Computed values

Compound  Case  Theory  Remark  Segregation energy from a substitutional site in bulk Rh (negative if bound) (most stable site) [eV]
Ti in the symmetric tilt Σ3(112)/[1-10] GB of fcc Rh  0.71 nm² per solute atom  r²SCAN  this method missed its lab check  -0.10
Ru at the coherent interface of Rh(111) with Ru(0001)  interfacial solute density of one atom per 0.75 nm², 1:1 surface cells in coincidence at 0°, ruthenium layer strained by -0.6% and -0.6%  r²SCAN  not checked against measurements; an idealized interface, with no sites tried inside the Ru  0.01